unsupported 8-cation-layer (111) slab cleaved from ferroelectric o-Hf$_{0.5}$Zr$_{0.5}$O$_2$ (Pca21), polar axis: c, ordering: alternate Hf and Zr planes, cell area: 45 Å², adsorbed per face: 4 H$_2$O/cell, positive-to-negative face transfer: 1 H⁺/cell by one-shot HSE06 on r²SCAN+rVV10 orbitals and geometries (remark: not checked against measurements; some molecules are loosely bound and turn easily; sensitive to the arrangement of H) -> ionization energy shift with respect to the bare film (referenced to the bulk band edge, average of both faces) -1.56 eV
unsupported 5-cation-layer (111) slab cleaved from ferroelectric o-ZrO$_2$ (Pca21), polar axis c, in-plane lattice relaxed, with areas as cut, with 1 × (OH⁻ added on the positive face and H⁺ added on the negative face) per 46 Å² cell by one-shot HSE06 on r²SCAN+rVV10 orbitals and geometries (remark: not checked against measurements; sensitive to the arrangement of H) -> ionization energy shift with respect to the bare film (referenced to the bulk band edge, average of both faces) -0.92 eV
unsupported 5-cation-layer (111) slab cleaved from ferroelectric o-HfO$_2$ (Pca21), polar along c, each face carrying 1 HF per 45 Å² surface cell by one-shot HSE06 on r²SCAN+rVV10 orbitals and geometries (remark: not checked against measurements; sensitive to the arrangement of H) -> ionization energy shift with respect to the bare film (referenced to the bulk band edge, average of both faces) 0.35 eV